Calculated properties

compound	symmetry	system	theory	remark	result
MoPtNi2	Pnma	neutral Mo antisite on the Ni site (Mo_Ni) (site 2 of 2), 32-atom simulation cell	r2SCAN meta-GGA	-	mean outward shift of the defect site's first shell of neighbours 0.033 Å; largest shift of a host atom 0.079 Å
LaPdZn	Pnma	-	rev-vdW-DF2	doubtful: it includes the strain energy of another functional's geometry	formation energy -0.70 eV per atom